AM05 run on GaN₆Sc₄Y (space group No. 8) (remark: doubtful: the gap is so narrow that the bands may be inverted) finished: hole effective mass (harmonic mean over directions) = 0.368 m_e
PBEsol+D3 run on P₄Si₂Sr₃ (space group No. 15) finished: hole effective mass (harmonic mean over directions) = 1.552 m_e
DFT-LDA run on Ba2TlReO6 (space group Fm-3m) (remark: doubtful: the gap is so narrow that the bands may be inverted) finished: hole effective mass (harmonic mean over directions) = 0.329 m_e
GGA-PBE run on Mg₇SeTe₆ (space group No. 166), under biaxial strain of +1.2% in the (0001) plane finished: hole effective mass (harmonic mean over directions) = 0.325 m_e, strain energy per atom = 2.235 meV/atom, ⟨σ_∥⟩ (tension positive) = 1.152 GPa
DFT-LDA run on BaCaF2Cl2 (space group R-3m) (remark: doubtful) finished: hole effective mass (harmonic mean over directions) = 4.059 m_e
r²SCAN run on Ga₃O₆Sc (space group No. 146) finished: hole effective mass (harmonic mean over directions) = 2.007 m_e
mBJ run on Ca2ZrHfO6 (space group Fm-3m), on the lattice of Sr2ZrHfO6 (remark: doubtful) finished: hole effective mass (harmonic mean over directions) = 1.562 m_e
GGA-PBE run on SnHf3O8 (space group P3m1), -3% biaxial strain in the (10-10) plane (remark: doubtful) finished: hole effective mass (harmonic mean over directions) = 1.964 m_e